Calculated properties

anatase TiO2, (101) film at -1% biaxial strain, space group C2/m by r2SCAN+rVV10 (remark: not checked against measurements) -> strain energy relative to the stress-free cell 6.3 meV per formula unit, mean in-plane stress (positive if tensile) -3.0 GPa
4-formula-unit SrTiO3 perovskite supercell with 1 Hf substituted for Ti, (111) film at +2% biaxial strain, space group P1 by r2SCAN+rVV10 (remark: not checked against measurements; for one orientation of the dopants) -> strain energy relative to the stress-free cell 46.7 meV per formula unit, mean in-plane stress (positive if tensile) 5.9 GPa
8-formula-unit SrTiO3 perovskite supercell with 4 Ca substituted for Sr, one quasi-random cell, (001) film at 0% biaxial strain, space group Pm by LDA (remark: not checked against measurements; the perovskite cell's tilts and polarity may come from its cation order; for one orientation of the dopants) -> strain energy relative to the stress-free cell 2.7 meV per formula unit
rutile TiO2 with 1 Mg_Ti and 1 V_O per 8-f.u. cell, lowest arrangement found, (110) film at 0% biaxial strain, space group Cm by PBEsol (remark: not checked against measurements; for one orientation of the dopants) -> strain energy relative to the stress-free cell 0.0 meV per formula unit, mean in-plane stress (positive if tensile) 0.0 GPa
RP Ba3Zr2O7, (001) film at +2% biaxial strain, space group Cmcm by PBEsol (remark: not checked against measurements) -> strain energy relative to the stress-free cell 120.4 meV per formula unit, mean in-plane stress (positive if tensile) 4.9 GPa
rutile TiO2 with 2 Al for Ti and 1 O vacancy in 8 formula units, lowest arrangement found, (101) film at +1% biaxial strain, space group P1 by PBEsol (remark: not checked against measurements) -> strain energy relative to the stress-free cell 5.7 meV per formula unit, mean in-plane stress (positive if tensile) 3.0 GPa
perovskite-phase CaTiO3, (001) film at -2% biaxial strain, space group Pm by LDA (remark: not checked against measurements) -> strain energy relative to the stress-free cell 50.1 meV per formula unit, mean in-plane stress (positive if tensile) -7.7 GPa
rutile TiO2 with 1 Si for Ti in 8 formula units, (001) film at +2% biaxial strain, space group C2 by LDA (remark: not checked against measurements) -> strain energy relative to the stress-free cell 26.4 meV per formula unit, mean in-plane stress (positive if tensile) 6.6 GPa